First-principles data

DD-RSH-CAM predicts that a Ni interstitial (Ni$_{i}$) in AlSb in No. 216 has a nearest-neighbour Ni–Al distance, charge state +1 of 2.62 Å, a nearest-neighbour Ni–Al distance, charge state 0 of 2.56 Å and a nearest-neighbour Ni–Al distance, charge state -1 of 2.49 Å.